optB88-vdW gives Nb₂WMoSe₈ (space group P3m1, #156) a mean density of states in a window of roughly ±0.4 eV centred on E_F of 0.405 states/eV per atom.